Li2O3 (space group C2/m, #12) | PBE | E_f: -0.97 eV/atom
Cs2S5Si3Sr8 (space group Fmm2, #42) | PBEsol (remark: doubtful: it includes the strain energy of another functional's geometry) | E_f: -0.94 eV/atom
Ni5SnY (space group Pnma, #62) | PBE | E_f: -0.37 eV/atom
Zr2V2WRe (space group C2/m) | PBE+rVV10L (remark: doubtful: it includes the strain energy of another functional's geometry) | E_f: -0.24 eV/atom
Al2GaN3 (space group P3m1) | SevenNet-l3i5 (machine-learned potential) | E_f: -1.14 eV/atom
Zn2Cr2SiO7 (space group P-421m) | PBE+U | E_f: -2.10 eV/atom
FeMnNi5Pt (space group Immm, #71) | PBEsol | E_f: -0.12 eV/atom
LiBiO3 (space group R3) | PBEsol | E_f: -1.17 eV/atom
GaBNP (space group R3m) | PBE+D3(BJ) | E_f: -0.49 eV/atom
AlO3Sb (space group R3m, #160) | PBE (remark: doubtful: it includes the strain energy of another functional's geometry) | E_f: -2.01 eV/atom
ZrWS4 (space group Pc) | PET-MAD-S 1.6 (machine-learned potential) | E_f: -1.01 eV/atom
Al3As2Sb (space group Cm) | PBEsol | E_f: -0.30 eV/atom
ordered YSc0.5In0.5N2 (space group R3m, #160) | PET-OMat-S (machine-learned potential) | E_f: -1.29 eV/atom
Cd2SSe (space group C2/m) | MACE-MPA-0 (machine-learned potential) | E_f: -0.50 eV/atom
MoO3 (space group Cmcm, #63) | rev-vdW-DF2 | E_f: -2.06 eV/atom [expt.: MoO3 (orthorhombic, Pnma): formation enthalpy -745 kJ/mol, or -1.93 eV/atom (298 K)]
Nb2TiRe (space group P2/m) | BLYP (remark: doubtful: it includes the strain energy of another functional's geometry) | E_f: -0.13 eV/atom
Sn5CdO6 (space group Cm) | PBEsol | E_f: -1.17 eV/atom
ScYO3 (space group R-3c) | SevenNet-l3i5 (machine-learned potential) | E_f: -3.29 eV/atom
Hf3Zn (space group Pmm2) | PBE | E_f: 0.03 eV/atom
Sn3N2P2 (space group P21/m) | SevenNet-0 (machine-learned potential) (remark: doubtful: it relaxed to a cell whose proportions differ from the given one's by over 8%) | E_f: 0.28 eV/atom
HfO8Si2Sn (space group Immm, #71) | r2SCAN | E_f: -2.74 eV/atom
SnGeSe2 (space group Pm) | PBEsol | E_f: -0.32 eV/atom
GeNiO4Rb (space group Pna21, #33) | PBE+U | E_f: -1.67 eV/atom
N3NbTa5 (space group Cm, #8) | SCAN (remark: doubtful: it includes the strain energy of another functional's geometry) | E_f: -0.99 eV/atom
GaO6Y3 (space group R3, #146) | MACE-MPA-0+D3(BJ) (machine-learned potential) | E_f: -3.28 eV/atom
ordered InAl0.5Ga0.5Se3 (space group Cm, #8) | MACE-MPA-0+D3(BJ) (machine-learned potential) | E_f: -0.59 eV/atom
Mg2Na2SeSi (space group Pmm2, #25) | PW91 | E_f: -0.36 eV/atom
YSc2AlN4 (space group P2/m) | PET-OMAD-S (machine-learned potential) | E_f: -1.69 eV/atom
FeMn2NbO6 (space group R3, #146) | PBEsol (remark: not the ground state) | E_f: -1.83 eV/atom
SiSn (space group C2/c) | PET-OMAD-S (machine-learned potential) | E_f: 0.15 eV/atom
V3Mn3Sn2 (space group Amm2) | WC (remark: doubtful: it includes the strain energy of another functional's geometry) | E_f: 0.00 eV/atom
BiCaFS2 (space group P4/nmm, #129) | PBEsol+D3(BJ) | E_f: -1.98 eV/atom